Computed values

HSE06+D3(BJ)//r2SCAN+rVV10 predicts that the clean m-WO3(001) surface with an adsorbed Co_6 cluster (putative global minimum, unreacted with the surface) (remark: the same calculation in r2SCAN+rVV10 missed its lab check; may include a change of the surface itself; an atom lies within the surface; includes the cost of raising sunken adatoms to the surface; the program warned about an electronic state; the flat form isn't level) has a −E_form per atom of the adsorbed cluster, relative to isolated adatoms (positive = stable) of -0.97 eV.
HSE06 on r2SCAN+rVV10 geometries gives ZB Zn0.67Mg0.33O containing silicon dopants on 4.17% of cation sites and compensating cation vacancies at a site fraction of 4.17% (stress-free, Zn28Mg16Si2O48 SQS supercell, one configuration) (remark: this method missed its lab check) a theoretical band-gap energy (counting any defect levels) of 2.80 eV.
HSE06 on r2SCAN geometries gives an extra Sc atom in organosilicate glass (SiCOH) with one methyl group to each Si (charge state +1, E_F at midgap, averaged over the lowest-energy site of each cell) (remark: not checked against measurements; the glass is a bond-switching model) a solution energy referenced to the isolated Sc atom of -3.94 eV.
RPBE//rev-vdW-DF2 predicts that the reaction Al(CH3)3* + MoO2I2* → Al(CH3)3I* + MoO2I* on Mo(111) (remark: this method puts whole depositions too far uphill; a bond is so stretched that an adsorbate may be little more than its pieces; a pose with a barely broken bond is lower) has a reaction energy at infinite separation of the adsorbed species of 1.73 eV.
r2SCAN+rVV10 gives the reaction O-H* + O-Zr(NEt2)3* → (O)2Zr(NEt2)2* + HNEt2 (later ligand exchange; following O-H* + Zr(NEt2)4 → O-Zr(NEt2)3* + HNEt2; the grafted Zr is bonded to two O of the surface) on hydroxylated monoclinic ZrO2(-111) surface bearing 4.5 bridging OH per nm² (periodic cell with a 1.33 nm² cross section) an energy of the slab's highest occupied state with respect to vacuum prior to reaction of -4.70 eV, a pre-reaction slab LUMO (vs. vacuum) of -1.72 eV and a surface-normal dipole of the simulation cell at the TS minus that of the surface before reaction (positive outwards) of -0.02 e Å.
PBEsol predicts that the band of the rock of CH3 bonded to C (mixed with the twist of CH2 bonded to C and Si; wag of CH2 bonded to C and Si; the higher in wavenumber of 2 such; one mode per cell) at the reacting site before the step O-H* + O-Si(nPr)Cl2* → (O)2Si(nPr)Cl* + HCl (earlier: Si(nPr)Cl3 binds at O-H and loses Cl as HCl) on amorphous SiO2 with a surface OH density of 4.1 nm⁻² (lateral cell size 1.5 nm²) (remark: such values missed their lab check in r2SCAN+rVV10; one small patch, and a learned potential made the glass) has a wave number (harmonic) of 1176 1/cm.
RPBE//rev-vdW-DF2 predicts that H2 adsorbed on Rh(100) (remark: the same calculation in rev-vdW-DF2 missed its lab check; some starts fell apart, so it may be short-lived) has a chemisorption or physisorption energy (negative if bound) of 0.05 eV.
r2SCAN gives C-substituted GaSb (F-43m, Sb-site dopant fraction 6.25%, dopant concentration 1.1×10²¹ cm⁻³) (neutral dopant superlattice, r2SCAN+rVV10 cell parameters of the undoped host) an average linear lattice expansion if the cell were free to relax of -1.599 % and a solute lattice expansion coefficient (linear strain per solute number density) of -14.55 Å3.
rev-vdW-DF2 predicts that H substituting for one Zr atom at a depth of 1.1 Å in Si-terminated ZrSi2(021) (axes c < a < b, H sits at the side of the vacancy, whose formation is included) (remark: metastable, as the impurity lies lower away from the site) has a perpendicular height of hydrogen measured from the outermost atoms of the clean surface of -1.17 Å, an off-centre displacement of the hydrogen atom of 1.81 Å, a nearest H–Si separation of 1.60 Å, a Bader effective charge of H of -0.56 e and a maximum host-atom displacement of 0.21 Å.
RPBE-D3(0) on r2SCAN+rVV10 geometries gives a lone HCl molecule on free-standing monolayer 1H-MoS2 with one Mo and its full shell of six S neighbours removed (remark: r2SCAN+rVV10 missed its lab check on the few such cases measured; the molecule can also react with the sheet) a physisorption binding energy E_b (negative for a bound state) of -0.229 eV.
r2SCAN+rVV10 predicts that the etch step (*Si)2(*SiF)GeF + F(g) → (*Si)(*SiF)GeF2 + *Si• (F• breaking the Ge-Si back bond, from the Ge side; Ge in place of the reacting Si atom) on Si(100) 2×1 with both atoms of every dimer bearing one F (lateral cell area of 1.18 nm²) (remark: this method missed its lab check on barriers; no saddle was found; semilocal DFT tends to lower or remove radicals' barriers) has an activation barrier relative to the initial state of 0.00 eV.
r2SCAN+rVV10//rev-vdW-DF2 gives CH3Cl adsorbed on Al-terminated Ni2Al3(10-11) (remark: the same calculation in rev-vdW-DF2 missed its lab check on binding energies) a ΔG of adsorption at 200 °C and a pressure of 10 Pa, harmonic adsorbate model of 0.55 eV, a ΔG of adsorption at 300 °C and a pressure of 10 Pa, harmonic adsorbate model of 0.76 eV and a ΔG of adsorption at 400 °C and a pressure of 10 Pa, harmonic adsorbate model of 0.96 eV.
binary-encounter-Bethe (BEB) theory on G0W0 levels//ωB97X-D3(BJ) gives gaseous Si(SiH3) (name: (silyl)silicon) (remark: not checked against measurements) an electron energy at the ionization cross section maximum of 51 eV.
rev-vdW-DF2 on r2SCAN+rVV10 geometries predicts that single Y atom on freestanding InSe monolayer with one Se vacancy in the top Se layer (remark: not checked against measurements; may not be converged; a trap on the path costs more to leave; from below, a trap on the path costs more to leave) has a crossing barrier from the upper face to the lower face, with the landed adatom as initial state of 0.70 eV and a permeation barrier through the sheet from the lower side, relative to the adsorption site where the atom lands of 0.61 eV.
r2SCAN+rVV10 gives the reaction Si-H + H2 → Si-H + H2 of one molecule with one Si-H bond in silicon-rich amorphous SiN:H containing 13 at.% hydrogen (modeled as Si52N56H16) (site-averaged over 3 representative bonds) (remark: this method missed its lab check on reaction energies; the glass is a bond-switching model; an exchange, so it measures only a rearrangement of the glass) a final-state energy relative to the free reactant molecule and pristine glass (by-product in the gas phase, negative if exoergic) of 0.00 eV.
r2SCAN+rVV10 predicts that 5-atom rhenium cluster on the (0001) surface of titanium (putative global minimum, unreacted with the surface) (remark: this method missed its lab check; the slab's magnetism may be an artefact) has a −E_form per atom of the adsorbed cluster, relative to isolated adatoms (positive = stable) of 0.61 eV, a detachment energy of one atom to an isolated adatom of 0.86 eV, an E_form per atom (vs. bulk metal) of 1.14 eV, an E_b = (E_slab + n E_atom − E_cluster/slab)/n of 6.82 eV and a fragmentation energy into adsorbed clusters of 3 and 2 atoms of 1.56 eV.
r2SCAN gives Mg at the Cu(111)/Ta-terminated rock-salt TaN(111) coincidence interface (most energetically favourable site, 1 impurity atom per 0.72 nm², cell matching 13:9, misorientation 13.9°, strain on TaN -2.3%/-2.3%) (remark: an idealized interface, with no sites tried inside the TaN; the partner has distorted) a closest Mg-Cu separation at the solute atom of 2.50 Å, a Mg solute charge from Bader analysis of 1.59 e and a V_Voronoi of the Mg solute of 12.6 Å3.
RPBE on r2SCAN geometries gives Ge diffusion by exchange with a vacancy in IrAl (#221) (on the Ir sublattice, in a pair with one Ir vacancy) (remark: the same calculation in r2SCAN missed its lab check; an upper bound) an extrinsic diffusion activation energy (fixed vacancy concentration) of 4.07 eV.
RPBE at r2SCAN's lattice gives Si on Hf's site next to Si on Hf's site in monoclinic HfO2 (P21/c) (charge +1, C1 symmetry, local vibrational mode: the 2nd highest of 2, mainly a stretch of O-Si) (remark: its lab check passed, but had no case like this) a vibrational wavenumber in the harmonic approximation using a cell with 96 sites and a single k point of 849 1/cm.
PBEsol on rescaled r2SCAN geometries gives a free-standing wire, 1.03 nm across and running along [10-10], of Pt2Al3 (#164) (38 atoms/cell, cell formula Al22Pt16) (remark: this method missed its lab check on elements' work functions) a work function of 4.62 eV.
optB86b-vdW gives the AbbA BccB → AbbA CaaC sliding transition in GaSe-type In2SeTe bilayers with Te faces at the interface (Se-In-In-Te below, Te-In-In-Se above) (stacking notation starts at the bottom, capitals mark anions) (remark: the same calculation in r2SCAN+rVV10 missed its lab check; sensitive to the choice of valence shells) a shear soliton width (Frenkel-Kontorova model) of 3.27 nm.
r2SCAN molecular dynamics gives the recoil ejection of SiH from the surface of 2×1-reconstructed Si0.5Ge0.5(100) with one H on each dimer atom, modified by adding O at 3.3 per nm² (outward-normal kick to SiH (1× Si-Ge, 2× Si-O surface bonds, Si at −1.36 Å relative to the highest atom), 1.22 nm² cell area, 0 K, one trajectory, 15.58 eV recoil) a maximum pull-back force F_max(SiH) of 7.81 eV/Å, an upward displacement of the SiH at maximum restoring force of 0.850 Å, an off-normal angle of the SiH trajectory as it gets clear of the surface of 56 degrees, an E_trans,∥(SiH) on clearing the surface of 1.29 eV, a rovibrational kinetic energy of SiH as it clears the surface of 0.15 eV and a slab KE as the SiH fragment clears the surface of 2.87 eV.
rev-vdW-DF2//r2SCAN+rVV10 gives the etch step (*Cl)2(*O)2AlCl → the surface without it + AlCl3(g) (AlCl3 leaving; once the site has reacted with 3 HCl) on α-Al2O3 (1-102) surface without adsorbates (periodic slab with a lateral area of 1.22 nm²) (remark: not checked against measurements; a lower path may exist; the products lie above the transition state; the saddle covers only part of the step) an activation energy E_a of 0.24 eV.
RPBE on r2SCAN+rVV10 geometries gives a parallel-plate capacitor of wurtzite-type Al0.67Sc0.33N(0001) with both Mo(110) plates grounded (8 cation planes thick, ordered alloy with zigzag chains of the rarer cation, bcc Mo strained to fit the film, abrupt single-domain model, with 1/3 N removed for each outermost cation at its top interface, polarized toward the top interface) (remark: not checked against measurements; includes any change in the interface's reconstruction) an energy change from the stoichiometric interface (relative to N2 at 0 K, uncorrected) of 2.22 eV per N removed.
HSE06 on r2SCAN geometries gives an O atom (neighbours Ga at 1.76 Å (which has 4 O), Ga at 1.90 Å (4 O), Ga at 2.05 Å (6 O); 3.6 Å from the defect) at an O vacancy with one H 2.3 Å away (charge -1; as H on metal; the missing O was bonded to 3 Ga; the metals nearest to the vacant site are Ga at 1.0 Å, Ga at 1.7 Å, Ga at 3.0 Å, Ga at 3.5 Å and Ga at 3.6 Å) in amorphous Ga2O3 (remark: such values missed their lab check; a learned potential made the glass; metals trap two of the electrons; includes a lasting rearrangement of the glass) a ¹⁷O QCC (C_Q) of 5.86 MHz and an asymmetry parameter η of the electric field gradient tensor of 0.65.
DD-RSH-CAM predicts that an Er dopant on an In site in indium monoantimonide has a nearest-neighbour Er–Sb distance, charge state 0 of 2.94 Å and a magnitude of the Er displacement from its lattice site for defect charge 0 of 0.17 Å.
DD-PBE0 on HSE06 geometries gives W in an interstitial position in gallium monoarsenide (charge +3, spin 3/2, about Td symmetry, nucleus: Ga with 4 As at 2.44 to 2.47 Å, 6.23 Å from the atom with the most spin, mean of 12 alike) (remark: the isotropic part lacks core polarization) an isotropic hf interaction constant a of ⁶⁹Ga of 1.83 MHz and a b(⁶⁹Ga) (axial hf term, A∥ = a + 2b) of 0.18 MHz.
PBEsol on r2SCAN geometries predicts that a La dopant on a Zr site in zirconium boride (#191) (chemical-potential range limited by precipitation of the pure elements or by vacancies forming spontaneously, without other compounds as competing phases) (remark: not checked against measurements; may not be converged with the cell's size) has a heat of solution of bulk lanthanum at the Zr-rich limit of 4.26 eV and a heat of solution of bulk lanthanum at the B-rich limit of 1.01 eV.
rev-vdW-DF2 gives Si2H6* on NbSi2(10-12) (Si-terminated) with 16.9 Nb per nm² pre-adsorbed (simulation cell of 1.53 nm² in the surface plane) (remark: this method missed its lab check on clean surfaces; the surface itself rearranges; the layer rearranges into a lower form than its reference; an adsorbed state may be short-lived; it may split as it lands; the layer has a lower arrangement that the search missed; the layer is metastable) a chemisorption or physisorption energy (negative if bound) of -2.80 eV.
rev-vdW-DF2 gives the band of the antisymmetric Ga-N stretch of N bonded to three Ga and Mo (the highest in wavenumber of 3 such; one mode per cell) at the reacting site after the step MoO2Cl2 → MoO2Cl* + Cl* on clean GaN(10-10) (lateral cell size 1.0 nm²) (remark: the product may have lower forms) a wave number (harmonic) of 582 1/cm.
r2SCAN on HSE06 geometries predicts that substitutional Cu in germanium (at the measured lattice, charge -1, spin 1, about C3v symmetry, nucleus: Ge with 4 Ge at 2.44 to 2.45 Å, 3.96 Å from the atom with the most spin, mean of 3 alike) (remark: the ground state is unsure; probably depends on the cell's size; sensitive to the k-mesh; the isotropic part lacks core polarization) has an isotropic hyperfine coupling A_iso of the ⁷³Ge nucleus of -2.66 MHz and a b(⁷³Ge) (hyperfine tensor with A∥ = a + 2b) of -0.58 MHz.
HSE06 ΔSCF on r2SCAN+rVV10 geometries gives a surface O atom (bonded to In, and to Ti of the adsorbate; 0.7 Å above the adsorbate-free surface's top heavy atom) beside the adsorbed product of the step O-H* + Ti(NMe2)4 → O-Ti(NMe2)3* + HNMe2 on hydroxylated (111)-oriented slab of bixbyite In2O3 with 3.4 bridged OH groups per nm² (areal coverage of 0.56 per square nanometer) (remark: its lab check passed, but had no case like this; the product may have lower forms) an O 1s binding energy (referenced to the vacuum level of the adsorbate-free surface, calibrated to one measured line) of 534.21 eV and a ΔBE(O 1s) vs. the substrate peak of 0.39 eV.